| Crystal | Symmetry | System | Functional | Remark | Largest shift of a host atom [Å] |
|---|---|---|---|---|---|
| In4GaP2Sb3 | Cm | neutral H interstitial, 30-atom cell | DFT (PBE) | - | 0.830 |
| hexagonal HfB2 | - | neutral H at an interstitial site (H_i), (0001)-oriented, in-plane biaxial strain of +1.6%, supercell size 24 atoms | DFT (PBEsol) | - | 0.050 |
| hexagonal Ti4InAlC2 | #187 | neutral In self-interstitial (In_i), supercell of 32 atoms | DFT (PBE) | - | 1.006 |
| TaSiAs | P4/nmm | neutral O interstitial, 24-atom cell | DFT (PBEsol) | - | 0.390 |
| orthorhombic K3B2Ta2NbO12 | #38 | neutral B self-interstitial (B_i), supercell of 40 atoms | DFT (PBEsol) | - | 0.689 |
| tetragonal PbSi4C5 | #82 | neutral Si self-interstitial (Si_i), supercell of 30 atoms | DFT (PBEsol) | - | 0.984 |
| trigonal La2I3Br3 | #143 | neutral O at an interstitial site (O_i), supercell of 24 atoms | DFT (PBEsol) | - | 0.825 |
| rhombohedral CrF3 | #167 | neutral H at an interstitial site (H_i), supercell of 32 atoms | DFT (PBEsol) | - | 0.279 |
| hexagonal MoTaTe4 | #187 | neutral Mo antisite on the Ta site (MoTa), supercell of 24 atoms | rev-vdW-DF2 | doubtful: the cells may differ in a second way, such as a distortion that only some of them made, so their differences needn't come from the stated change | 0.111 |
| diamond-cubic Ge | - | neutral Ge self-interstitial (Ge_i), supercell of 32 atoms | DFT (PBE) | - | 0.134 |
| orthorhombic Ta2O5 | #55 | neutral H at an interstitial site (H_i), supercell of 28 atoms | r2SCAN meta-GGA | - | 0.420 |
| alpha-AlF3 | - | neutral F self-interstitial (F_i), supercell of 32 atoms | DFT (PBE) | - | 0.106 |